DFT results

When cesium bisulfide [P2_1/m, No. 11] is calculated with r2SCAN+D3(BJ)-ATM, the static dielectric constant is 6.4.
We ran PBEsol on intermetallic ZrAgSn [I4mm, No. 107] (in the unit cell of ZrAgAl) and found that its ab-plane ρ × λ is 10.40 10⁻¹⁶ Ω m² and its product of resistivity and electron mean free path along the c direction is 23.50 10⁻¹⁶ Ω m².
When intermetallic ZrVW2 [P4/mmm, No. 123] is calculated with r2SCAN, the volume is 16.6 Å^3/atom.
When the calcium yttrium gallium silicide CaYGaSi [Amm2, No. 38] is calculated with PET-MAD-S 1.6 (machine-learned potential), the G_Hill is 45.24 GPa, the E_VRH is 108.5 GPa, the Hill-averaged Poisson ratio is 0.200, the speed of sound (longitudinal, polycrystalline) is 5.520 km/s, the transverse acoustic velocity vT in polycrystalline form is 3.381 km/s and the Debye temperature (elastic) is 386.4 K.
We ran rVV10 on SbNTe [P2_1/c, No. 14] (biaxially strained by +1% in the (001) plane) and found that its a is 8.849 Å, its cell parameter along the b axis is 4.841 Å, its lattice parameter c is 9.894 Å, its crystal density is 4.180 g/cm3, its average distance from each atom to its closest neighbor is 2.242 Å and its minimum distance from Te to its nearest neighbors is 2.810 Å.
When SnGeSTe [R3m, No. 160] is calculated with PBEsol, the volume is 25.0 Å^3/atom.
When the zirconium palladium oxide ZrPd2O6 [P-31m, No. 162] (+1% strain applied along the [1-100] axis) is calculated with r2SCAN, the a is 5.128 Å, the lattice parameter c is 4.503 Å, the crystal density is 6.517 g/cm3, the average distance from each atom to its closest neighbor is 2.003 Å, the minimum distance from Pd to its nearest neighbors is 1.989 Å and the longest Pd–X distance (X = first-shell neighbor) is 1.993 Å.
When the indium copper gallium oxide In2CuGa3O6 [C2/m, No. 12] (biaxially strained by -3% in the (001) plane) is calculated with r2SCAN (remark: without LO-TO splitting), the highest optical phonon frequency at Γ is 672 cm⁻¹.
When Na2MoOF5 [I4mm] is calculated with PBEsol, the theoretical energy gap is 1.03 eV.
We ran LDA on the molybdenum chloride MoCl6 [P-31m, No. 162] (under an applied pressure of 2 GPa) and found that its lowest zone-centre optic mode frequency (negative when imaginary) is 100.5 cm⁻¹.
We ran evGW@r2SCAN on MgB2GeN4 [I-42m, No. 121] and found that its theoretical energy gap is 4.76 eV.
We ran PBEsol on K2C4N4IBr [C2/m, No. 12] and found that its volume is 24.7 Å^3/atom.
We ran PET-OMAD-S (machine-learned potential) on AlBN2 [P-4m2, No. 115] (biaxially strained by -1% in the (001) plane) and found that its elastic strain energy is 2.624 meV atom⁻¹ and its average in-plane stress (σxx + σyy)/2 (tensile > 0) is -5.294 GPa.
When CdPb2HgSTe3 [Pm, No. 6] is calculated with r2SCAN-L, the volume is 37.3 Å^3/atom.
When AsOF [Pna21] (+2% uniaxial strain along [001]) is calculated with r2SCAN+D3(BJ), the longest O–X distance (X = first-shell neighbor) is 1.802 Å and the average transverse strain is -0.532 %.
When beta1-Cu3Al [Fm-3m, No. 225] (+2% strain applied along the [001] axis) is calculated with r2SCAN, the lowest zone-centre optic mode frequency (negative when imaginary) is 161.0 cm⁻¹.